RPBE//rev-vdW-DF2 gives the reaction chd* → cyclo[CH2CHCHCHCHCH]* + H* on Mo(110) precovered with 10.7 CO per nm² (1.12 nm² cell, chd: 1,3-cyclohexadiene) (remark: any barrier to entering the layer is left out) an ETS − E(gas-phase reactant) of 3.55 eV.
rev-vdW-DF2 gives the reaction HCOOH* → CHOH* + O* on Ir(211) precovered with 1.6 (EtCp) per nm² (1.82 nm² cell) (remark: this method missed its lab check on clean surfaces' barriers; any barrier to entering the layer is left out) an ETS − E(gas-phase reactant) of -0.43 eV.
r2SCAN+rVV10//rev-vdW-DF2 gives the reaction NiCp(NO)* → Ni(Cp)* + NO* on Al/Ni-terminated NiAl(110) precovered with 3.0 (Cp) per nm² (1.64 nm² cell) (remark: the same calculation in rev-vdW-DF2 missed its lab check on clean surfaces' barriers; any barrier to entering the layer is left out) an ETS − E(gas-phase reactant) of -1.06 eV.
rev-vdW-DF2 predicts that the SiH3CH3* → SiH2CH3* + H* step on Co/Si-terminated CoSi(100) carrying 2.6 preadsorbed acetylacetonate (acac) ligands per nm² (1.56 nm² cell, acac: acetylacetonate) (remark: this method missed its lab check on clean surfaces' barriers; any barrier to entering the layer is left out; the top lies below the separated reactants or products) has an ETS − E(gas-phase reactant) of -0.26 eV.
RPBE//rev-vdW-DF2 predicts that the reaction Sc(Me-amd)Cp2* → Sc(Me-amd)(Cp)* + (Cp)* on Al/Sc-terminated Al3Sc(111) precovered with 2.0 (Cp) per nm² (2.03 nm² cell, Me-amd: N,N'-dimethylacetamidinate) (remark: the path may rise further; any barrier to entering the layer is left out; only an estimate, as no saddle converged) has an ETS − E(gas-phase reactant) of 1.80 eV.
RPBE//rev-vdW-DF2 gives the reaction Ru(C2H5)Cp(CO)2* → Ru(C2H5)Cp(CO)* + CO* on Ru(10-15) precovered with 8.9 O per nm² (in-plane cell area 1.69 nm²) (remark: the layer has a lower arrangement that the search missed; the barrier may be too high, as the path starts above the reactants' lowest state; the layer rearranges into a higher form than its reference, and a lower one may exist; the search may have missed a lower arrangement of the layer) an ETS − E(gas-phase reactant) of 0.52 eV.
r2SCAN+rVV10//rev-vdW-DF2 predicts that the reaction Rh(CH2CHCHCH2)(Cp)* → Rh(cyclo[CCHCHCHCH])(CH2CHCHCH2)* + H* on Rh(100) (remark: the same calculation in rev-vdW-DF2 missed its lab check; it probably has a faster way to split) has an ETS − E(gas-phase reactant) of -4.21 eV.
rev-vdW-DF2 gives the reaction Ru(EtCp)2* → Ru(cyclo[C(CHCH3)CHCHCHCH])(EtCp)* + H* on Al-terminated RuAl(100) precovered with 1.9 CH3CH(CH2)CH3 per nm² (in-plane cell area 1.61 nm²) (remark: this method missed its lab check on clean surfaces' barriers; any barrier to entering the layer is left out) an ETS − E(gas-phase reactant) of 0.09 eV.
r2SCAN+rVV10//rev-vdW-DF2 gives the reaction Rh(CH2CHCH2)(CO)2* → Rh(CH2CHCH)(CO)2* + H* on Si-terminated MnP-type RhSi(011) (axes b < a < c) precovered with 3.8 CH2CHCH2 per nm² (in-plane cell area 1.58 nm²) (remark: the same calculation in rev-vdW-DF2 missed its lab check on clean surfaces' barriers; the layer has a lower arrangement that the search missed; the barrier may be far too high, as the path may not begin at the reactant's lowest pose; the barrier may be too low, as DFT didn't follow the whole path; any barrier to entering the layer is left out) an ETS − E(gas-phase reactant) of -0.69 eV.
r2SCAN+rVV10//rev-vdW-DF2 gives the reaction Ti(CH3)Cl3* → Ti(CH3)Cl2* + Cl* on Al-terminated γ-TiAl(110) precovered with 8.8 Cl per nm² (1.37 nm² cell) (remark: the same calculation in rev-vdW-DF2 missed its lab check on clean surfaces' barriers; the surface itself rearranges; counts from the reactant's rearranged layer; the top may be too high, as its layer is in a higher form than the reactant's; the search may have missed a lower arrangement of the layer; may include a further rebuilding of the surface; the layer is metastable; only an estimate, as no saddle converged; the slab's lower magnetic state isn't used) an ETS − E(gas-phase reactant) of 2.22 eV.
rev-vdW-DF2 predicts that the TiSi2(131) surface step SiBrI3(ad) → SiBrI2(ad) + I(ad) (Strukturbericht C54, Si/Ti-terminated, cell edges a < b < c) (remark: this method missed its lab check; it probably has a faster way to split; an earlier saddle may be higher; a reactant or product has no intact minimum; further bonds break past the saddle) has an ETS − E(gas-phase reactant) of -3.18 eV.
RPBE//rev-vdW-DF2 predicts that the elementary step Al(CH3)2Cl* → Al(CH3)2* + Cl* on Al3Ti(110) (Al termination) with N(CH3)2 pre-adsorbed at 3.6 per nm² (in-plane cell area 1.4 nm²) (remark: the layer rearranges into a higher form than its reference, and a lower one may exist; any barrier to entering the layer is left out) has an ETS − E(gas-phase reactant) of 1.16 eV.
optB88-vdW//rev-vdW-DF2 gives the formation of SiH2CH3* and H* from SiH3CH3* on the Ni/Si-terminated NiSi(111) slab with CH3 preadsorbed at a surface density of 5.2 nm⁻² (in-plane cell area 1.16 nm²) (remark: the same calculation in rev-vdW-DF2 missed its lab check on clean surfaces' barriers; any barrier to entering the layer is left out; DFT didn't follow the whole path) an ETS − E(gas-phase reactant) of 0.35 eV.
RPBE//rev-vdW-DF2 predicts that RuO4* → RuO3* + O* on a RuSi(110) slab (CsCl type, Ru/Si-terminated) with a preadsorbed O coverage of 12.3 nm⁻² (in-plane cell area 0.97 nm²) (remark: the layer has a lower arrangement that the search missed; the barrier may be too high, as the path starts above the reactants' lowest state; the surface itself rearranges; the layer rearranges into a higher form than its reference, and a lower one may exist; the search may have missed a lower arrangement of the layer; may include a further rebuilding of the surface; any barrier to entering the layer is left out; an earlier saddle may be higher) has an ETS − E(gas-phase reactant) of -1.41 eV.
optB88-vdW//rev-vdW-DF2 predicts that the reaction IrCl(CO)3* → IrCl(CO)2* + CO* on Si-terminated IrSi(011) (axes b < a < c) precovered with 7.6 Cl per nm² (1.57 nm² cell) (remark: the same calculation in rev-vdW-DF2 missed its lab check on clean surfaces' barriers; the layer rearranges into a higher form than its reference, and a lower one may exist) has an ETS − E(gas-phase reactant) of -0.09 eV and an ETS(covered) − ETS(clean), both relative to the gas phase of 2.73 eV.
rev-vdW-DF2 predicts that the reaction SiH2I2* → SiHI2* + H* on Si-terminated Mo3Si(110) precovered with 8.9 Cl per nm² (1.35 nm² cell) (remark: this method missed its lab check on clean surfaces' barriers; the barrier may be too high, as the path starts above the reactants' lowest state; the surface itself rearranges; the layer rearranges into a higher form than its reference, and a lower one may exist) has an ETS − E(gas-phase reactant) of 2.06 eV.
RPBE//rev-vdW-DF2 predicts that the reaction Rh(acac)3* → Rh(CH3C(O)CC(CH3)O)(acac)2* + H* on Al/Rh-terminated RhAl(110) (acac: acetylacetonate) (remark: the barrier may be far too high, as the path may not begin at the reactant's lowest pose) has an ETS − E(gas-phase reactant) of 3.23 eV.
RPBE//rev-vdW-DF2 predicts that the elementary step SiHCl3* → SiCl3* + H* on CoSi2(111) (Si termination) with PF3 pre-adsorbed at 1.8 per nm² (in-plane cell area 1.12 nm²) (remark: DFT didn't follow the whole path) has an ETS − E(gas-phase reactant) of 1.05 eV and an ETS(covered) − ETS(clean), both relative to the gas phase of 0.11 eV.
optB88-vdW//rev-vdW-DF2 predicts that the WOF3–F bond-breaking step WOF4* → WOF3* + F* on Si-terminated t-WSi2(112) with 3.2 N(CH3)2 nm⁻² preadsorbed (in-plane cell area 1.24 nm²) (remark: the same calculation in rev-vdW-DF2 missed its lab check on clean surfaces' barriers; any barrier to entering the layer is left out; DFT didn't follow the whole path) has an ETS − E(gas-phase reactant) of -0.45 eV.
optB88-vdW//rev-vdW-DF2 predicts that the reaction Hf(CH3)2Cp2* → Hf(CH3)2(Cp)* + (Cp)* on Hf/N-terminated HfN(100) (remark: the same calculation in rev-vdW-DF2 missed its lab check; the saddle is mainly another motion than the bond's breaking) has an ETS − E(gas-phase reactant) of -0.33 eV.
rev-vdW-DF2 gives the elementary step SiH3Cl* → SiH3* + Cl* on NiSi2(111) (Si termination) with PF3 pre-adsorbed at 1.7 per nm² (in-plane cell area 1.15 nm²) (remark: this method missed its lab check on clean surfaces' barriers; any barrier to entering the layer is left out; only an estimate, as no saddle converged) an ETS − E(gas-phase reactant) of 0.11 eV.
rev-vdW-DF2 predicts that the reaction Cu(P(CH3)3)(Cp)* → Cu(Cp)* + P(CH3)3* on Al-terminated θ-CuAl2(001) precovered with 15.9 Al per nm² (in-plane cell area 1.83 nm²) (remark: this method missed its lab check on clean surfaces' barriers) has an ETS − E(gas-phase reactant) of -1.52 eV and an ETS(covered) − ETS(clean), both relative to the gas phase of -0.10 eV.